DFT results

SCAN+rVV10 predicts that ZrNbAl$_{3}$Ga (R3m, No. 160) has a formation enthalpy of -0.49 eV/atom.

PET-OMat-S (machine-learned potential) predicts that Ca$_{2}$AuGa$_{3}$ (Cm, No. 8) has a K$_{0}$ of 55 GPa.

MVS gives BaPtAs$_{2}$ (Cmcm, No. 63) a mean density of states in a window of roughly ±0.2 eV centred on E$_{F}$ of 0.307 states/eV per atom.

SG4 gives SnTe$_{2}$ (R$\bar{3}$m, No. 166) (lattice parameters set to TiTe$_{2}$ values) a mean density of states in a window of roughly ±0.2 eV centred on E$_{F}$ of 0.633 states/eV per atom and a ⟨v$_{F}$⟩ of 6.662 10⁵ m/s.

r²SCAN predicts that ZnHfS$_{2}$O (Cc, No. 9) (remark: doubtful: the cell and its end members may not have kept one structure) has a ΔH$_{mix}$ relative to ZnHfO$_{3}$ (R3c) and ZnHfS$_{3}$ (R3c) of 6.851 meV atom⁻¹.

PET-OMAD-S (machine-learned potential) predicts that NaAlSi (P$\bar{6}$m2, No. 187) has a formation enthalpy of 0.05 eV/atom.

vdW-DF predicts that Mg$_{2}$CuInS$_{4}$ (I$\bar{4}$2m, No. 121) has a volume per atom of 23.8 Å³ per atom.

TM gives Li$_{2}$TiO$_{3}$ (Imm2, No. 44) (remark: doubtful) an average electron effective mass of 0.97 m₀.

HSE gives Si4GeSn3 (P-43m) a Poisson's ratio (Hill) of 0.223, an empirically estimated Vickers hardness of 7.059 GPa, an aggregate compressional wave velocity V$_{P}$ of 5.468 km s⁻¹, a polycrystalline transverse sound velocity of 3.265 km s⁻¹ and a Debye temperature derived from elastic moduli of 365.0 K.

MACE-MPA-0 (machine-learned potential) gives Rh$_{4}$NiAu (P4/mmm, No. 123) a Voigt–Reuss–Hill shear modulus of 84.82 GPa, a Hill-averaged Young's modulus of 223.1 GPa, an elastic tensor component C$_{11}$ of 358.4 GPa, an elastic tensor component C$_{12}$ of 103.3 GPa, an elastic tensor component C$_{13}$ of 157.7 GPa and an elastic tensor component C$_{33}$ of 261.8 GPa.

r²SCAN predicts that Ga5AlN2P4 (P3m1) has a volume per atom of 17.2 Å³ per atom.

SevenNet-0 (machine-learned potential) predicts that In$_{3}$GaP$_{3}$As (Amm2, No. 38) has a volume per atom of 25.6 Å³ per atom.

HSE gives LiRh$_{2}$NiC (P4/mmm, No. 123) a mean density of states in a window of roughly ±0.2 eV centred on E$_{F}$ of 0.620 states/eV per atom.

PET-MAD-S 1.6 (machine-learned potential) predicts that ordered Mg$_{0.5}$Zn$_{0.5}$S (Pmc2$_{1}$, No. 26) has a volume per atom of 21.1 Å³ per atom.

DFT-LDA gives Rb$_{2}$NaAgTiTe$_{4}$ (C222, No. 21) a volume per atom of 33.7 Å³ per atom.

HSE predicts that chalcopyrite AgGaSe$_{2}$ (at 3 GPa) has a volume strain ε$_{V}$ of -4.760 %.

GGA-PBEsol gives TiV$_{4}$W (F$\bar{4}$3m, No. 216) (biaxially strained by +2% in the (001) plane) a frequency of the lowest Γ-point optical mode (negative values denote imaginary frequencies) of 147.9 1/cm.

PET-MAD-S 1.6 (machine-learned potential) gives SrAg$_{2}$Zn$_{2}$ (I4/mmm, No. 139) a K$_{0}$ of 52 GPa.

HSE06+D3 gives gamma-InSe (R3m, No. 160) ([1$\bar{1}$00], [11$\bar{2}$0] shear strain component = +2.25%) a mean NN distance of 2.634 angstrom, a minimum first-shell distance around In of 2.634 angstrom and a largest In–ligand distance in the first coordination shell of 2.788 angstrom.

MS-PBEl predicts that ZnGaAlS$_{2}$O$_{2}$ (C2, No. 5) has a hole effective mass m$_{h}$* harmonically averaged over directions of 0.726 m₀.

r²SCAN+D3(BJ)-ATM predicts that GaAl$_{3}$BAs$_{5}$ (R3m, No. 160) (biaxially strained by -2.25% in the (0001) plane, cell otherwise fixed) has a strain energy of 13.80 meV atom⁻¹ and a mean in-plane normal stress in the tension-positive convention of -4.941 GPa.

PET-OMAD-S (machine-learned potential) gives Ge$_{2}$Si (Imm2, No. 44) an average lattice thermal conductivity at 300 K of 44.86 W m-1 K-1 and an isotopically pure lattice thermal conductivity κ$_{pure}$ at 300 K, averaged over x, y and z of 50.50 W m-1 K-1.

r²SCAN predicts that Rh$_{2}$PdZn$_{3}$ (P4/mmm, No. 123) (at 4 GPa) has a volume per atom of 13.2 Å³ per atom.

r²SCAN+SOC predicts that Ca$_{2}$AgGa (P4/mmm, No. 123) has a formation enthalpy of -0.38 eV/atom.